ZnPt2Si2 (space group C2/m, No. 12), (110) surface plane, 16.5 Å thick layer by GGA-PBEsol => mean nearest-neighbour (NN) spacing 2.425 Å, separation of the film's two opposite outermost atomic planes 15.46 Å, separation of the closest pair of atoms 2.335 Å
KZn4Bi3 (space group R-3m) by TASK => N(E) within ~0.4 eV of E_F 0.108 states/eV per atom
Ni8Al (space group I4/mmm), neutral N interstitial, 27-atom cell, Ni-rich by SevenNet-0 (machine-learned potential) => E_form 0.95 eV
K2B2Se7 (space group P-1, No. 2), neutral selenium-on-boron antisite, 44-atom simulation cell, with respect to the elemental phases by GGA-PBEsol => E_form 2.14 eV
Pt9MnSc2 (space group P4/mmm, No. 123), neutral manganese-on-scandium antisite, cell size N_atoms = 24 by HSEsol => M_tot per cell 15.96 Bohr magnetons, largest local spin magnetic moment μ_spin 4.374 Bohr magnetons
AuPtCa4 (space group P4/mmm, No. 123), (101) surface plane, 4.0 Å thick layer by r²SCAN => mean nearest-neighbour (NN) spacing 2.979 Å, separation of the film's two opposite outermost atomic planes 2.403 Å, separation of the closest pair of atoms 2.890 Å
WVS3Se (space group P3m1), Sb substituting for S (site 1 of 6), 1 in 18 by r²SCAN+D3(BJ) => a-axis lattice constant 3.209 Å, c-axis length 25.05 Å, ⟨d_NN⟩ (dopant site, 3-fold coordination) 2.770 Å, volumetric strain based on volume per atom 1.684 %
InAu2Ca (space group Fm-3m, No. 225), gold-site mercury, 1 out of 16 by rMS-RPBEl (remark: doubtful: it includes the strain energy of another functional's geometry) => substitution energy E_sub 0.28 eV